Simulation summary

PBE+D3(BJ) run on Zn3Cu3P4 (P-43m, #215) finished: calculated E_gap = 0.0 eV
DFT (LDA) run on ordered Ge0.5Si0.5O2 (C2, #5) (remark: doubtful) finished: β (conventional cell) = 91.51 °, average distance from the Ge site to its 4 nearest neighbors = 1.743 Å